First-principles data

- YBiO4 (C2/c), electrons: r²SCAN+SOC S (300 K, doping 1e+18 cm⁻³) -368 μV/K, S (300 K, doping 1e+19 cm⁻³) -182 μV/K, S (300 K, doping 1e+20 cm⁻³) -56 μV/K
- orthorhombic BaCu<sub>2</sub>S<sub>2</sub>, electron transport: r²SCAN+SOC S (300 K, doping 1e+18 cm⁻³) -561 μV/K, S (300 K, doping 1e+19 cm⁻³) -364 μV/K, S (300 K, doping 1e+20 cm⁻³) -175 μV/K, S (300 K, doping 1e+21 cm⁻³) -34 μV/K